Calculated properties

formula  space group  functional  minimum Np–S interatomic distance [Å]  minimum Ca–S interatomic distance [Å]  minimum Ba–S interatomic distance [Å]
Ba2CaNpS6  P21/c  r2SCAN+rVV10  2.52  2.74  3.15